DFT results

Ag6Pt5, (100) slab, ~9 Å thick ({211} of the parent cubic lattice)
functional: r2SCAN
E_vac − EF: 5.25 eV

AlGa2La4(10-11) [#166], d_slab = 13.3 Å
functional: r2SCAN
E_vac − EF: 2.65 eV

MgRh2Si(001) [#63], d_slab = 7.0 Å
functional: PBEsol
E_vac − EF: 4.15 eV

L21 Cu2InZr(110), d_slab = 4.5 Å
functional: r²SCAN+SOC
E_vac − EF: 4.13 eV

IrGaAl4 [I41/amd], (010) surface, 10.5 Å film
functional: vdW-DF-cx
E_vac − EF: 4.36 eV

BaMgAg [Pnma], (001) surface, 9.0 Å film
functional: r²SCAN+SOC
E_vac − EF: 2.15 eV

Al3PdSc3Si2(10-10) [#189], d_slab = 5.7 Å
functional: HSE06
E_vac − EF: 3.58 eV

AlMo(100) [#129], d_slab = 6.4 Å
functional: vdW-DF-cx
E_vac − EF: 4.17 eV

CoPt4Pd [P4/mmm], (110) surface, 3.8 Å film
functional: PBEsol
E_vac − EF: 5.60 eV

AgSbSn2(11-20) [#166], d_slab = 8.4 Å
functional: PBEsol
E_vac − EF: 4.26 eV

CePd2Si2, (100) slab, thickness ≈ 8 Å, La substituted for the outermost Ce
functional: PBEsol
E_vac − EF: 3.86 eV

HfS2, arsenic atom occupying a sulfur lattice site (AsS) in a sheet, sublattice concentration 1/24
functional: PBEsol
E_vac − EF: 6.18 eV